First-principles data

With HSE06-D3(BJ), we obtain for the band of the rock of NH2 bonded to Al (mixed with the wag of NH2 bonded to Al; the higher in wavenumber of 2 such; one mode per cell) at the reacting site after the step N-H* + HfCl4 → N-HfCl3* + HCl on AlN(10-10) passivated with one NH2 group on every outermost Al and one H atom on every outermost N (cell area 0.9 nm²) (remark: not checked against measurements; the product may have lower forms) a surface-normal component of the infrared intensity per cell of 1.3 km/mol.
With rev-vdW-DF2, we obtain for the band of the rock of NH2 bonded to Si (2 modes per cell) at the reacting site before the step N-H* + SiMe2(NMe2)2 → N-SiMe2(NMe2)* + HNMe2 on β-Si3N4(0001) with 6.0 NH2 and 6.0 NH per nm² (1.5 nm² cell) (remark: not checked against measurements; less sure, as it couples to atoms that were held) a surface-normal component of the infrared intensity per cell of 4.0 km/mol.
Calculations on the band of the antisymmetric deformation of GeH3 bonded to Ge (2 modes per cell) at the reacting site before the step GeH3* → GeH* + H2(g) (at the two atoms of one dimer (Ge-GeH3 and Ge-H)) on otherwise H-covered Ge(001)-2×1 (2.6 nm² cell) with DFT (PBEsol) (remark: not checked against measurements) yield a surface-normal component of the infrared intensity per cell of 0.3 km/mol.
Calculations on the band of the antisymmetric Ru-O stretch of O bonded to three Ru (4 modes per cell) at the reacting site after the step O2 → O* + O* (O2 dissociates at its O-O bond) on bare ruthenium (0001) substrate (cell area 1.0 nm²) with DFT (PBEsol) (remark: not checked against measurements; the product may have lower forms) yield a surface-normal component of the infrared intensity per cell of 0.2 km/mol.
Calculations on the band of the O-H stretch of OH bonded to three Zn (6 modes per cell) on hydroxyl-covered wurtzite-type ZnO(0001) with 5.6 bridged OH groups per nm² (cell area 1.1 nm²) with DFT (PBEsol) (remark: not checked against measurements; the slab has an unscreened polarization field) yield a surface-normal component of the infrared intensity per cell of 9.5 km/mol.
With DFT (PBEsol), we obtain for the band of the Si-Si stretch of SiH3 bonded to Si (mixed with the motion of the slab's own bonds; one mode per cell) at the reacting site after the step SiH4(g) → SiH3* + H* (at two neighbouring top atoms (bare Si and bare Si)) on Si(111) surface with all other sites capped by H (cell area 1.2 nm²) (remark: not checked against measurements; the product may have lower forms; rough, from few k-points) an I_IR per cell (in-plane, x + y) of 0.0 km/mol.
With rev-vdW-DF2, we obtain for the band of the bend of OH bonded to Hf and Si (mixed with the Si-O stretch of O bonded to Hf and Si; 2 modes per cell) at the reacting site after the step O-HfCl3* + NH3 → O-HfCl2(NH2)* + HCl (earlier: HfCl4 binds at O-H and loses Cl as HCl) on α-cristobalite SiO2(101) surface with 4.9 single silanol groups per nm² (cell area 1.6 nm²) (remark: not checked against measurements; the product may have lower forms) a surface-normal component of the infrared intensity per cell of 460 km/mol.
Calculations on the band of the bend of OH bonded to two Hf and Mo (the higher in wavenumber of 2 such; one mode per cell) at the reacting site after the step Mo(CO)6 → Mo(CO)5* + CO on hydroxylated m-HfO2(-111) with 2.3 terminal and 2.3 bridging OH groups per nm² (cell area 1.3 nm²) with DFT (PBEsol) (remark: not checked against measurements; the product may have lower forms; rough, from few k-points) yield an I_IR per cell (in-plane, x + y) of 180 km/mol.
With rev-vdW-DF2, we obtain for the band of the Al-F stretch of F bonded to two Al (mixed with the skeletal bend at Al bonded to three F and three O; motion of the slab's own bonds; 20 modes per cell) on fluorinated α-Al2O3(0001), with 15.3 bridging F per nm² (cell area 1.4 nm²) (remark: not checked against measurements) a surface-normal component of the infrared intensity per cell of 0.0 km/mol.
With DFT (PBEsol), we obtain for the band of the bend of OH bonded to three La (the 2nd highest in wavenumber of 6 such; one mode per cell) on hydroxylated hexagonal La2O3(0001), with 10.0 OH per nm² (1.2 nm² cell) (remark: not checked against measurements; one of several forms of this termination) a surface-normal component of the infrared intensity per cell of 1.5 km/mol.